Computed values

hydroxyl-covered hexagonal La₂O₃(0001) (OH coverage 10.0 nm⁻²), reaction Ru(dmbd)(CO)3 → Ru(dmbd)(CO)2* + CO (Ru(dmbd)(CO)3 = tricarbonyl(2,3-dimethylbutadiene)ruthenium), cell footprint 1.20 nm² by r2SCAN+rVV10 (remark: the slab has a lower form; the surface has many forms, and lower ones may exist) → Ru-O distance at the transition state (a bond that the reaction forms) 2.81 Å, Ru-C distance at the transition state (a bond that the reaction breaks) 2.29 Å, lower bound on the transition state's imaginary frequency 158 cm-1
amorphous Si2N2O with 1.7 NH2, 3.4 OH and 3.4 NH per nm², reaction Ru(dmbd)(CO)3 → Ru(dmbd)(CO)2* + CO (Ru(dmbd)(CO)3 = tricarbonyl(2,3-dimethylbutadiene)ruthenium), 1.18 nm² cell by r2SCAN+rVV10 (remark: one patch of a glass that a learned potential made; the slab has a lower form) → Ru-O distance at the transition state (a bond that the reaction forms) 2.65 Å, Ru-C distance at the transition state (a bond that the reaction breaks) 2.49 Å, lower bound on the transition state's imaginary frequency 86 cm-1, zero-point correction to the transition-state energy (relative to the separated reactants) -0.03 eV